According to DFT (r2SCAN), AgMg2GaS4 in Pmn21 has a volume per atom of 22.2 Å³/atom. At the vdW-DF-cx level, α-PbO in P4/nmm shows a density of 9.34 g/cm^3 and a signed distance to the hull of all other phases (positive above) of -188 meV per atom. When it is measured, the density is 9.334 g/cm³ (litharge, 300 K, X-ray cell volume). At the DFT (r2SCAN) level, the (010) surface of Co6Al19 in C2/m (no spin) shows a surface energy γ of 1.40 J/m². At the r2SCAN+rVV10 level, Y$_3$SnSe$_2$ in C2/c shows a density of 5.81 g/cm^3, a signed distance to the hull of all other phases (positive above) of -5 meV per atom, an E$_{coh}$ of 5.36 eV per atom and a DOS at the Fermi level of 0.27 per eV per atom. According to DFT (r2SCAN), the (310) surface of cubic perovskite CsCaF3 in Pm-3m has a surface energy γ of 0.56 J/m². According to hybrid DFT (HSE06), Cu$_2$GeTeS$_2$ in Cmc2$_1$ has a calculated minimum direct band gap of 1.34 eV and a calculated E$_g$^SOC of 0.99 eV. At the r2SCANh level, Sr$_2$CrWO$_6$ in C2/m shows a calculated bandgap energy of 0.00 eV. According to DFT (r2SCAN), MnFeCo$_2$ in P4/mmm has a volume per atom of 11.5 Å³/atom.